DFT results

NdTaO4 (space group C2/c, no. 15) by DFT-PBE (remark: 4f moments left out) → net magnetization 0.00 μB/atom